Calculated properties

1. isolated neutral Mg–Ga atom pair, collision: head-on, energy: CM frame, electronic state: lowest found: scalar-relativistic CCSD(T) (remark: not checked against measurements) minimum approach distance at an energy of 1000 eV 0.451 Å, minimum approach distance at an energy of 3000 eV 0.2982 Å
2. bare Ru(0001), Cl atom (in Cl3Mo; bonded to Mo, and to Ru of the surface; Cl-Mo 2.48 Å, Cl-surface Ru 2.52 Å) of the adsorbed product of the step MoCl4* → MoCl3* + Cl* (earlier: MoCl5 dissociates at its bond to Cl), coverage 0.99 per nm²: r²SCAN on r²SCAN+rVV10 geometries (remark: the product may have lower forms) Bader charge on Cl in the ground state -0.55 e, Bader charge of Cl with the core hole (hole charge included) -0.03 e, extra electrons in the adsorbate's Bader volumes with the core hole relative to the ground state (overestimate of charge transfer) 0.71
3. isolated neutral Al–P atom pair, lowest electronic state found, relative to the separated-atom limit: scalar-relativistic LDA (remark: not checked against measurements) interaction potential at an internuclear distance of 0.9 Å 73.65 eV, interaction potential at an internuclear distance of 1 Å 49.48 eV, interaction potential at an internuclear distance of 1.1 Å 33.58 eV, interaction potential at an internuclear distance of 1.2 Å 22.44 eV, interaction potential at an internuclear distance of 1.3 Å 14.33 eV, interaction potential at an internuclear distance of 1.4 Å 8.424 eV
4. In-Ga-Zn oxide (amorphous, 10:1:1 metal atomic ratio), In atom (bonded to 6 O; 2.54 Å from the defect) at interstitial H (charge +1; as a hydroxyl; nearest metals In at 2.5 Å, In at 2.6 Å, In at 2.6 Å, In at 2.9 Å and In at 3.1 Å): HSE06 on r²SCAN geometries (remark: such values missed their lab check, which had only other elements; a learned potential made the glass) indium-115 quadrupolar coupling C_Q -167 MHz
5. gaseous MoMeCl⁺, quartet, cation of: chloro(methyl)molybdenum: ωB97X-D3(BJ) ZPE correction 0.958 eV, lowest vibrational frequency in the harmonic approximation 110 1/cm, highest harmonic frequency 3145 1/cm
6. 4H-SiC, Mn-for-Si substitution (Mn_Si), 2a site, 4-fold coordinated by C, average neighbour distance 1.88 Å, with elemental reservoirs: rev-vdW-DF2 with HSE06 band edges (remark: not checked against measurements) formation energy (E_F = E_g/2) 3.03 eV, thermodynamically stable charge state at E_F = E_VBM + E_g/2 1 e
7. Si, Sc in an interstitial position (Scᵢ), charge +2, spin 1/2, about C3v symmetry, nucleus: Si with 4 Si at 2.34 to 2.48 Å and 1 Sc at 2.83 Å, 2.83 Å from the atom with the most spin, mean of 3 alike: HSE06 (remark: the isotropic part lacks core polarization) ²⁹Si HFC A_xx (principal value of smallest magnitude) 1.53 MHz, ²⁹Si hyperfine parameter A_2 (principal values ordered by magnitude) 2.17 MHz, largest-magnitude principal component of A(²⁹Si) -21.7 MHz
8. NO adsorbed on Pt(111), lateral cell area: 1.29 nm²: rev-vdW-DF2 work function of the adsorbate-covered surface at 0.8 per nm² 6.00 eV, mean net charge per adsorbate from Bader analysis, coverage 0.8 per nm² -0.38 e, work function of the adsorbate-covered surface at 2.3 per nm² 6.11 eV, mean net charge per adsorbate from Bader analysis, coverage 2.3 per nm² -0.37 e, work function of the adsorbate-covered surface at 4.7 per nm² 6.16 eV, mean net charge per adsorbate from Bader analysis, coverage 4.7 per nm² -0.35 e
9. •Si≡(Ge,O,Si) dangling bond near the interface of the HfO₂/SiO₂/Si₀.₅Ge₀.₅(001) stack with the Si₀.₅Ge₀.₅ strained to Si, 0.4 Å into the Si0.5Ge0.5 from interface 4, the lower (001) face of Si0.5Ge0.5 against SiO2, Fermi level at the VBM of Si0.5Ge0.5, against H2 molecules: HSE06 (remark: one site in one model; not checked against measurements) E_f from the H-passivated site, q = +1 1.54 eV, E_f from the H-passivated site, q = 0 1.37 eV, E_f from the H-passivated site, q = -1 1.88 eV
10. alpha-quartz SiO2 in P3221, N on O's site next to interstitial F, charge +1, spin 1/2, about C1 symmetry, nucleus: O with 2 Si at 1.58 to 1.64 Å, 2.63 Å from the atom with the most spin: HSE06 p-projected spin magnetization within the atom's PAW sphere 0.018 electrons
11. an extra Cu atom in amorphous Si2N2O, charge +2, Fermi level at mid-gap, mean over cells' lowest sites: PBEsol on r²SCAN geometries (remark: not checked against measurements; a learned potential made the glass; the guest binds to a flaw of the glass in some cells; the glass settled further in some cells) dissolution energy relative to bulk Cu 3.91 eV, dissolution energy with respect to a free Cu atom -0.16 eV
12. MgHg in Pm-3m, r2SCAN structure: PBEsol specific Sharvin conductance, (001) plane 0.917 ×10¹⁵ S/m², specific Sharvin conductance, (110) plane 0.974 ×10¹⁵ S/m², specific Sharvin conductance, (111) plane 1.01 ×10¹⁵ S/m²
13. amorphous In-Zn oxide (In:Zn = 1:5), H atom (neighbours Zn at 1.67 Å (which has 4 O), Zn at 1.74 Å (3 O); nearest O at 2.39 and 2.40 Å) with the most spin in its sphere at interstitial H (charge 0; as H on metal; nearest metals Zn at 1.7 Å, Zn at 1.7 Å, Zn at 2.4 Å, Zn at 2.5 Å and Zn at 2.9 Å): r2SCAN (remark: a learned potential made the glass; the structure isn't a minimum in HSE06; this form is never the stable one in HSE06) l = 0 component of the spin population in the atom's PAW augmentation sphere 0.162 electrons
14. aqueous-phase displacement of H₂O from the [Ni(H₂O)₆]²⁺ ion by Cl⁻ to form [NiCl(H₂O)₅]⁺: ωB97M-V/SMD//B3LYP-D4 with no outer waters (remark: this method missed its lab check; the method's mean absolute error on like measurements is 8.1 log units) base-10 logarithm of the binding constant K at 25 °C 8.8, standard Gibbs free energy of reaction at 25 °C -50.5 kJ/mol
15. bare Mo(110), ordered monolayer of the alcohol C12H26O (R-OH → RO* + ½ H2, R = dodecyl), 3.58 molecules per nm², 1 per cell: BEEF-vdW on rev-vdW-DF2 geometries (remark: this kind of calculation missed its lab check; such changes were mostly too negative) work function difference (coated minus uncoated) -1.56 eV
16. one Mn atom on free-standing pristine monolayer 1H-MoSe2: RPBE on r²SCAN+rVV10 geometries (remark: not checked against measurements; assumes that the spin changes freely) penetration barrier through the sheet from the landing site 0.50 eV
17. gaseous BH2(OH): PBE0-D3(BJ) dipole moment of the molecule, μ 1.53 D, HOMO level -8.88 eV, calculated HOMO–LUMO gap 8.33 eV, E_ZPE 93.1 kJ/mol, standard-state entropy at 298 K 230 J/(mol K), strongest IR band position (harmonic) 2657 1/cm
18. H at an interstitial site in amorphous In-Zn oxide (In:Zn = 1:2 at. ratio), simulation cell of 156 atoms, sample ID 3: HSE06 + transition-state theory with r²SCAN prefactors (remark: a learned potential made the glass; the activation energy is too high, to judge by measurements) activation energy of the defect's diffusivity at charge +1, 100 to 400 °C 1.47 eV, log D_0 (base 10, D_0 in cm²/s) from the Arrhenius relation D = D_0 exp(-E_a/kT), q = +1, 100 to 400 °C -0.3
19. TaSi₂ in P6₂22, No. 180, Li dissolved, chemical-potential range limited by precipitation of the pure elements or by vacancies forming spontaneously, without other compounds as competing phases: optB86b-vdW on r²SCAN geometries (remark: not checked against measurements) equilibrium activation energy for diffusion by the interstitial mechanism, relative to its most stable site (Ta-rich limit) 3.77 eV, equilibrium activation energy for diffusion by the interstitial mechanism, relative to its most stable site (Si-rich limit) 3.23 eV
20. W in Im3̄m, No. 229, freestanding (110) thin film (t = 1.35 nm), thickness of 6 atomic planes: r2SCAN relaxed d_1,2 (top layer = 1) 2.159 Å, relaxed d_2,3 (top layer = 1) 2.254 Å, relaxed d_3,4 (top layer = 1) 2.239 Å
21. ZrSi₂ in Cmcm, No. 63, Si self-interstitial (Siᵢ): PBEsol + dilute-defect thermodynamics (remark: not checked against measurements) E_f,eff (low T, stoichiometric composition) 2.97 eV
22. clean tungsten (110) versus OH-terminated amorphous SiO₂ (4.1 OH/nm²), initial uptake of HfCl4 after the inhibitor isopropanol (100 Pa; a full layer wherever it stays), 10 Pa precursor partial pressure: transition-state theory on rev-vdW-DF2//r²SCAN+rVV10 (no better than guessing on published processes) (remark: this method missed its lab check on sticking probabilities; first steps on ideal surfaces, not a film's selectivity; one patch of a glass that a learned potential made; the slab has a lower form; this approach missed its lab check on selectivity; uptake on SiO2 is rough; uptake on W(110) is rough) log10 of the uptake rate ratio of W(110) to SiO₂ at 150 °C -14.6, log10 of the uptake rate ratio of W(110) to SiO₂ at 250 °C -12.3
23. the gas-phase ion-pair formation e⁻ + SnCl2(C2H4) → SnCl2⁻ + C2H4⁺ + e⁻: CCSD(T)//ωB97X-D3(BJ) (remark: not checked against measurements) thermochemical onset at 0 K 9.19 eV
24. reaction Rh(EtCp)(chd)(g) + 9/4 (CH3)3CNH2(g) → Rh(s) + 79/8 C2H4(g) + 9/4 HCN(g), chd: 1,3-cyclohexadiene: optB88-vdW//rev-vdW-DF2 (remark: this method missed its lab check, putting depositions too far uphill) ΔE_elec of reaction 10.26 eV, reaction free energy at 200 °C with each gas at 1 bar 2.21 eV, reaction free energy at 300 °C with each gas at 1 bar 0.73 eV, reaction free energy at 400 °C with each gas at 1 bar -0.73 eV